crystal	system	functional	remark	initial-state O 1s core-level shift (CLS) from the mean O binding energy in the defect-free film [eV]	O 1s binding energy shift in the initial-state approximation, relative to the same atom without the defect [eV]
amorphous InGaO_x (In/Ga = 3/1)	O atom (bonded to 3 In; 2.92 Å from the defect) at an O vacancy holding one H (charge +1; as H on metal; the missing O was bonded to 3 In and 1 Ga; nearest metals In at 2.0 Å, In at 2.4 Å, Ga at 2.5 Å, In at 2.6 Å and In at 2.8 Å)	r2SCAN	not checked against measurements; a learned potential made the glass; includes a lasting rearrangement of the glass; without the cell's charged background, about 0.2 eV higher per unit of positive charge; with the core hole its sign may differ	-0.35	0.21
amorphous Ga-Zn oxide (Ga:Zn = 1:1)	O atom (bonded to 2 Ga and 1 Zn; 2.82 Å from the defect) at interstitial H (charge -1; as a hydroxyl; nearest metals Zn at 2.4 Å, Zn at 2.5 Å, Ga at 2.6 Å, Ga at 2.8 Å and Zn at 3.0 Å)	r2SCAN	not checked against measurements; a learned potential made the glass; metals trap two of the electrons; includes a lasting rearrangement of the glass; without the cell's charged background, about 0.2 eV higher per unit of positive charge; with the core hole its sign may differ	-0.35	-0.36